Compound; Case; Method; Remark; Result
H3O⁺-assisted hydrolysis of GeCl2(OH)–OGeH3 (a cluster mimicking GeO2) at the Ge–O bond in water; 3 further explicit waters, etchant at 1 mol/L, associative path; ωB97M-V/SMD//B3LYP-D4; this method missed its lab check; ΔG(separated reactants → product complex) at 25 °C 35.1 kJ mol⁻¹
Ge; H_i-C_Ge complex, net spin 1 μB at charge 0 and 0 μB at charge -1, in a metastable form at charge -1; r2SCAN + one-dimensional multiphonon theory with HSE06 coupling; such values missed their lab check badly, and real capture can be far faster; direct nonradiative multiphonon electron capture cross section at room temperature, initial charge state 0 1.1e-14 cm²
aqueous half-reaction [Ce(OH)3(H2O)4]⁺ + e⁻ ⇌ [Ce(OH)3(H2O)3] + H2O; -; ωB97M-V/C-PCM//B3LYP-D4 with no outer waters and a literature proton hydration energy; the same calculation in ωB97M-V/SMD missed its lab check; E° vs SHE 0.65 V
SiH4 on pristine TiN(111) with an outermost Ti layer; coverage 1.08 per nm², reacted: split into SiH2 (on Ti) and 2 × H (on Ti), 2 Si-H bonds opened; r2SCAN+rVV10; "the slab's magnetism is unchecked; the slab's magnetism is probably much exaggerated"; "summed Bader charge over the original adsorbate atoms -2.45 e; work function change upon adsorption -0.08 eV; adsorbate spin magnetic moment from Hirshfeld partitioning (absolute value) 0.01 Bohr magnetons"
CoSi2(375); fluorite structure, unreconstructed, terrace ending in a whole Si-Co-Si layer, vicinal to (111), second lowest-energy edge termination in PBEsol at midway chemical potentials, whose least coordinated atom is Si with 5 neighbours, stoichiometric; r2SCAN+rVV10 on rescaled PBEsol geometries; not checked against measurements; surface energy per unit area 2.3 J/m²
glassy InGaZnO4; "O atom (bonded to 3 In and 1 Zn; 2.73 Å from the defect) at an O vacancy holding one H (charge +1; as H on metal; the missing O was bonded to 3 In and 1 Ga; nearest metals In at 2.1 Å, In at 2.2 Å, Ga at 2.3 Å, In at 2.3 Å and Ga at 3.3 Å)"; LAK on r2SCAN geometries; "such values missed their lab check; a learned potential made the glass"; nuclear quadrupole coupling constant C_Q of ¹⁷O 1.07 MHz
perovskite compound SrZrO3; (001) film at +2% biaxial strain, space group Pnma; PBEsol; not checked against measurements; "energy cost of straining the stress-free cell 50.2 meV per formula unit; in-plane stress (σxx + σyy)/2 (tensile positive) 5.9 GPa"
gas-phase dissociative ionization e⁻ + AlMe(NiPr2) → Al(NiPr2)⁺ + CH3 + 2 e⁻; -; ωB97M-V//ωB97X-D3(BJ); not checked against measurements; minimum energy thermochemically required for the reaction at 0 K 8.99 eV